compound  symmetry  theory  remark  energy of mixing from RbF and RbBr in the Fm-3m structure [meV/atom]
Rb4BrF3  Pm-3m  DFT (PBE)  doubtful: the cell and its end members may not have kept one structure  136.4